First-principles data

At the PW91 level, the neutral Vac_O defect (site 2 of 3) in WTi3O8 (space group Cmmm) (24-atom supercell, elemental reference states) shows a formation enthalpy of 5.41 eV.